Simulation summary

## LiBaAs in P6̄m2
PET-MAD-S 1.6 (machine-learned potential) results
atomic volume: 27.3 Å³ per atom